MnRh4In3 [P4/mmm, No. 123] | r2SCAN | largest atomic moment 4.12 μB | magnetisation 0.43 T | size of the spin polarisation at Fermi level 1 % | lead of parallel spins over the best other order 27 meV per magnetic atom
CuNb2CS2 [P3m1, No. 156] | r2SCAN with the coupling to phonons | Sommerfeld coefficient γ in r2SCAN, with any correction for spin-orbit coupling 5.70 mJ/(mol K²)
AgGaTe2 [I-42d] | r2SCANh | net magnetic moment 0.00 μB/atom
La4GeTe3 [Cmmm, No. 65] | PBEsol | formation energy -1.46 eV/atom